Al-site Cu in sapphire (aluminum(III) oxide) (charge 0, spin 1, about C3 symmetry, nucleus: O with 3 Al at 1.86 to 1.97 Å and 1 Cu at 2.00 Å, 2.0 Å from the atom with the most spin, mean of 3 alike) was studied in PBEsol on HSE06 geometries, where its Fermi contact hyperfine coupling a$_{iso}$ of ¹⁷O equals -21.0 MHz, its electron–nuclear dipolar coupling constant T for ¹⁷O (A∥ = A$_{iso}$ + 2T) equals -13.6 MHz, its C$_Q$(¹⁷O) equals 2.74 MHz and its spin density integrated over the atom's Voronoi cell equals 0.158 electrons. Within HSE06-D3(BJ)//r2SCAN+rVV10, the reaction Ga(CH3)3(g) → Ga(CH3)2* + CH3* (dissociative adsorption; Ga(CH3)2 goes to the Si rest atom and CH3 to the Si adatom) at an adatom and the nearest rest atom (bare Si and bare Si) on clean Si(111)-2×2 with adatoms (lateral cell size 1.54 nm²) (remark: r2SCAN+rVV10 missed its lab check on barriers) is found to have an activation energy from the adsorbed state of 0.16 eV, a transition-state energy relative to the separated reactants of -0.96 eV and an E$_a$,rev of 1.83 eV. Within ωB97M-V//ωB97X-D3(BJ), gaseous RhF(CO)3 (name: tricarbonylfluororhodium) is found to have a √⟨r²⟩ of the excess-electron orbital at the anion's equilibrium structure of 2.1 angstrom. a single Cl adatom on the adsorbate-free Ti-terminated TiN(111) face was studied in transition-state theory on RPBE with rev-vdW-DF2's prefactor (remark: the same calculation in r2SCAN+rVV10 missed its lab check on barriers; the program warned about an electronic state; the slab's magnetism may be an artefact), where its adatom hop rate per path along the easy diffusion direction at 25 °C equals 2e+08 s⁻¹, its adatom hop rate per path along the easy diffusion direction at 100 °C equals 1.4e+09 s⁻¹, its adatom hop rate per path along the easy diffusion direction at 250 °C equals 1.3e+10 s⁻¹ and its adatom hop rate per path along the easy diffusion direction at 400 °C equals 4.6e+10 s⁻¹. Within ωB97M-V//ωB97X-D3(BJ), gaseous VH4⁻ (anion of: vanadium tetrahydride) is found to have a ground state multiplicity M of 3. Within hybrid DFT (HSE06), a regular Al-O bond near the interface of amorphous Al2O3 on amorphous SiO2 (0.6 Å into the amorphous Al2O3 from interface 1, total charge 0, reaction: Al-O + H2 → Al-H + H-O) (remark: one path at one site in one model; not checked against measurements) is found to have a ΔE$_{IS}$ vs. neutral site + H$_2$(g) of 0.25 eV, an apparent reaction barrier measured from the isolated neutral site and gaseous H$_2$ of 2.16 eV and a final-state energy relative to the isolated neutral site and gas-phase H$_2$ of 1.42 eV. Within LAK on r2SCAN geometries, an O atom (bonded to 4 In; 2.76 Å from the defect) at an O vacancy holding one H (charge +1; as H on metal; the missing O was bonded to 2 In and 1 Ga; nearest metals In at 1.9 Å, In at 2.1 Å, Ga at 2.6 Å, Ga at 3.1 Å and Ga at 3.3 Å) in amorphous oxide of In and Ga in the atomic ratio 2:1 (remark: such values missed their lab check; a learned potential made the glass) is found to have a ¹⁷O QCC (C_Q) of -1.71 MHz. Within optB86b-vdW, a 5-layer stack of BN in Ab Bc Ca Ac Cb stacking (stacking notation starts at the bottom, capitals mark anions) (remark: not checked against measurements) is found to have an avg. ESP at layer 2 atoms minus avg. ESP at layer 1 atoms (bottom-up numbering) of 163.1 mV, an avg. ESP at layer 3 atoms minus avg. ESP at layer 2 atoms (bottom-up numbering) of 145.2 mV, an avg. ESP at layer 4 atoms minus avg. ESP at layer 3 atoms (bottom-up numbering) of 5.8 mV and an avg. ESP at layer 5 atoms minus avg. ESP at layer 4 atoms (bottom-up numbering) of 114.6 mV. Within harmonic transition-state theory on r2SCAN+rVV10//rev-vdW-DF2, the reaction SiH3CH2CHCH2* → SiH2CH2CHCH2* + H* on Si-terminated PtSi(011) (axes b < a < c) (remark: the same calculation in rev-vdW-DF2 missed its lab check on barriers; the saddle has no imaginary mode on a rigid slab; the barrier may be too low, as DFT didn't follow the whole path) is found to have a 200 °C forward rate constant, log10(k/s⁻¹) of 8.0, a 300 °C forward rate constant, log10(k/s⁻¹) of 8.6, a 400 °C forward rate constant, log10(k/s⁻¹) of 9.0, a log10 of the reverse rate constant in s⁻¹ at 300 °C, per site at unit coverages of -0.2 and a log10 of the reaction probability per gas-surface collision at 300 °C of 0.0. F on O's site in amorphous In-Ga-Zn oxide (In:Ga:Zn = 1:4:1) (at an O site originally bonded to Ga at 1.82 Å, Ga at 1.83 Å, Zn at 2.02 Å, Fermi level at the conduction band minimum, against ½F2 and ½O2) was studied in DD-PBE0 (remark: a learned potential made the glass; not checked against measurements; one site in one model; the ion has left its site, so it's more like an interstitial near a neutral vacancy), where its energy required to form the defect in charge state -1 equals 0.12 eV. Within ωB97M-V//PBE0-D3(BJ), the gas-phase reaction Nb(OiPr)5 + H2O → Nb(OH)(OiPr)4 + iPrOH (remark: not checked against measurements) is found to have a ΔH(298 K) of reaction of 11.6 kJ/mol, a Δ$_r$G (298 K, 1 bar) of 3 kJ/mol, a Δ$_r$G (500 K, 1 bar) of -6 kJ/mol and a Δ$_r$G (700 K, 1 bar) of -15 kJ/mol. Within HSE06 on r2SCAN geometries, an O atom (bonded to 1 Ga and 3 Zn; 2.34 Å from the defect) at interstitial H (charge -1; as a hydroxyl; nearest metals Zn at 2.4 Å, Ga at 2.4 Å, Zn at 2.6 Å, Ga at 2.9 Å and Zn at 3.2 Å) in a-InGaZnO (In:Ga:Zn = 1:3:6) (remark: such values missed their lab check; a learned potential made the glass; it may ionize in a larger cell; metals trap two of the electrons, and in HSE06 such forms are almost never as stable as charge +1) is found to have a ¹⁷O QCC (C_Q) of -2.33 MHz. the elementary step Co(CH$_2$CHCH$_2$)* → Co* + CH$_2$CHCH$_2$* on the Si-terminated CoSi$_2$(111) slab was studied in optB88-vdW//rev-vdW-DF2 (remark: this method puts whole depositions too far uphill), where its reaction energy with each species adsorbed separately equals 0.60 eV. the gas-phase reaction Ru(acac)3 + NH3 → Ru(NH2)(acac)2 + Hacac (acac: acetylacetonato) was studied in PBE0-D3(BJ), where its size of the imaginary frequency along the reaction coordinate at the transition state equals 748 cm^-1, its N-H distance of the breaking bond at the TS equals 1.539 angstrom, its Ru-O distance of the breaking bond at the TS equals 2.166 angstrom, its internuclear distance of the partially formed O-H bond in the activated complex equals 1.089 angstrom and its internuclear distance of the partially formed Ru-N bond in the activated complex equals 1.982 angstrom. the gas-phase ligand exchange PtF6 + BH3 → PtHF5 + BH2F was studied in ωB97M-V//ωB97X-D3(BJ) (remark: not checked against measurements; a species has a lower, rearranged form; strong spin-orbit coupling is left out), where its molar reaction enthalpy Δ$_r$H at T = 298 K equals -259.9 kJ/mol, its reaction free energy ΔG at 100 °C and 1 bar equals -280.2 kJ/mol, its reaction free energy ΔG at 200 °C and 1 bar equals -285.3 kJ/mol, its reaction free energy ΔG at 300 °C and 1 bar equals -290.3 kJ/mol and its reaction free energy ΔG at 400 °C and 1 bar equals -295.2 kJ/mol. Within DFT (r2SCAN), one H trapped in an O vacancy in amorphous InGaZnO$_4$ (H attached to both Zn (1.66 Å) and In (2.00 Å), 2.69 Å from the closest O, charge state q = +1) (remark: a learned potential made the glass; this method's wavenumbers just missed their lab check) is found to have an ω$_{max}$ of H (harmonic) of 1574 cm^-1 and a Bader charge of H of -0.47 e.